wurtzite AlN (P63mc), interstitial N next to interstitial N, charge +2, atom: Al with 5 N at 1.79 to 2.32 Å and 2 Al at 2.60 to 2.61 Å, 1.8 Å from the defect; r2SCAN ΔSCF (remark: such values missed their lab check, which had only other elements); EB(Al 2p) − EB(Al 2p, perfect crystal) 1.35 eV; initial-state Al 2p binding-energy shift with respect to the pristine crystal 1.42 eV; core-hole screening component of the aluminum 2p XPS chemical shift vs. the defect-free crystal -0.07 eV
amorphous Al2O3 on amorphous InGaZn4O7, Al atom (bonded to 5 O at 1.83 to 1.94 Å; 3.7 Å from the defect's centre; 3.6 Å into the amorphous Al2O3 from the interface) at an O vacancy with added 2 H (charge +2; 0.1 Å into the amorphous Al2O3 from the interface) in a stack; PBEsol ΔSCF on HSE06 geometries (remark: atoms' shifts narrowly missed their lab check; one small model of the interface; includes a wider rearrangement of the stack; atoms move off their sites; the frozen core made Al's shifts 12% off in test molecules); change in the same atom's Al 2p binding energy on introducing the defect 1.29 eV; initial-state component of the Al 2p CLS vs. the same atom in the defect-free cell 1.19 eV; core-hole screening contribution to the Al 2p shift with respect to the same atom in the absence of the defect 0.10 eV